Q: What does r2SCAN+rVV10 give for a free-standing (111) film of 5 cation layers cut from rhombohedral (R3) HfO2 (indexed on a 5.1 × 5.1 × 5.1 Å cell, at -1.5% biaxial strain, bare, faces named by its polarization as cut) (remark: not checked against measurements; the film left that phase as it relaxed, and what it became depends on the search)?
A: The cation sublattice layer spacing L1–L2 (L1 at the positive face of the polarization P) is 2.949 angstrom, the cation sublattice layer spacing L2–L3 (L1 at the positive face of the polarization P) is 3.014 angstrom, the cation sublattice layer spacing L3–L4 (L1 at the positive face of the polarization P) is 3.013 angstrom and the cation sublattice layer spacing L4–L5 (L1 at the positive face of the polarization P) is 2.948 angstrom.

Task: estimate the r2SCAN+rVV10 result for a free-standing Hf₀.₅Zr₀.₅O₂ slab (parent phase: monoclinic P21/c, orientation: (001), cation layers: 6) (Hf and Zr occupying alternate planes, +3% equibiaxial strain, adsorbate-free) (remark: not checked against measurements).
Answer: cation interlayer distance d_1,2, counted from the surface and averaged over the two sides of the slab 2.660 angstrom, cation interlayer distance d_2,3, counted from the surface and averaged over the two sides of the slab 2.585 angstrom and cation interlayer distance d_3,4, counted from the surface and averaged over the two sides of the slab 2.588 angstrom

Q: What does r2SCAN+rVV10 give for a free-standing (110) film of 3 cation layers cut from cubic (Fm-3m) ZrO2 (bare, held to its symmetry) (remark: not checked against measurements; keeps its phase only while its symmetry is held)?
A: The cation interlayer distance d_1,2, counted from the surface and averaged over the two sides of the slab is 1.633 angstrom.

Q: What does r2SCAN+rVV10 give for a suspended 6-cation-layer-thick TiO₂ membrane cut parallel to the (001) plane of anatase (I41/amd) (biaxially strained by -2%, no adsorbates) (remark: not checked against measurements)?
A: The cation interlayer distance d_1,2, counted from the surface and averaged over the two sides of the slab is 2.393 angstrom, the cation interlayer distance d_2,3, counted from the surface and averaged over the two sides of the slab is 2.466 angstrom and the cation interlayer distance d_3,4, counted from the surface and averaged over the two sides of the slab is 2.456 angstrom.